| Formula | Symmetry | Functional | Compression modulus [GPa] |
|---|---|---|---|
| MgZr₂Ga | P4/mmm, no. 123 | PET-MAD-S 1.6 (machine-learned potential) | 82 |
| Cu2ZnGeTeS3 | Cm | SevenNet-0 (machine-learned potential) | 59 |
| RbAu₃S₂ | P3̄m1, no. 164 | SevenNet-0 (machine-learned potential) | 9 |
| Li₄Hf₂ZnIn₅ | I4/mmm, no. 139 | DFT (PBEsol) | 57 |